Calculations on a random alloy of Mg<sub>0.5</sub>Mn<sub>0.5</sub>Se in F-43m with r2SCAN+rVV10 yield an average nearest-neighbor distance d(Mg–Se) of 2.56 angstrom and an average nearest-neighbor distance d(Mn–Se) of 2.53 angstrom.
With r2SCAN+rVV10, we obtain for a random alloy of Bi<sub>3.571</sub>Sb<sub>0.429</sub>GeTe<sub>7</sub> in P-3m1 an average nearest-neighbor distance d(Bi–Te) of 3.15 angstrom and an average nearest-neighbor distance d(Sb–Te) of 3.11 angstrom.
Calculations on a random alloy of Zn0.25Mg0.75TiO3 in R-3 with DFT-r2SCAN yield an average nearest-neighbor distance d(Zn–O) of 2.12 angstrom and an average nearest-neighbor distance d(Mg–O) of 2.10 angstrom.
Calculations on a random alloy of Al<sub>0.117</sub>Ga<sub>0.883</sub>N in P6<sub>3</sub>mc with DFT-r2SCAN yield an average nearest-neighbor distance d(Al–N) of 1.90 angstrom and an average nearest-neighbor distance d(Ga–N) of 1.95 angstrom.
With r2SCAN+rVV10, we obtain for a random alloy of Mo<sub>0.256</sub>W<sub>0.744</sub>S<sub>2</sub> in R3m an average nearest-neighbor distance d(Mo–S) of 2.41 angstrom and an average nearest-neighbor distance d(W–S) of 2.41 angstrom.
Calculations on a random alloy of Mg<sub>0.367</sub>Zn<sub>0.633</sub>SiAs<sub>2</sub> in I-42d with DFT-r2SCAN yield an average nearest-neighbor distance d(Mg–As) of 2.57 angstrom and an average nearest-neighbor distance d(Zn–As) of 2.47 angstrom.
Calculations on a random alloy of Ag<sub>0.492</sub>Al<sub>0.508</sub> in Fm-3m with DFT-r2SCAN yield a ⟨d<sub>NN</sub>(Ag–Ag)⟩ of 2.91 angstrom, an average nearest-neighbor distance d(Ag–Al) of 2.82 angstrom and a ⟨d<sub>NN</sub>(Al–Al)⟩ of 2.86 angstrom.
With DFT-r2SCAN, we obtain for a random alloy of Hf0.875Nb0.125O2 in P21/c an average nearest-neighbor distance d(Hf–O) of 2.14 angstrom and an average nearest-neighbor distance d(Nb–O) of 2.13 angstrom.